DFT results

1. PbZrO₂Se (P4/mmm), lattice fixed to that of BaZrO₂Se: PBEsol GH 48.98 GPa, Hill Young's modulus EH 125.0 GPa, elastic constant C11 204.6 GPa, elastic constant C12 78.95 GPa, elastic constant C13 24.98 GPa
2. YCrGe₃ (P6₃/mmc): PBEsol heat of formation -0.4 eV atom⁻¹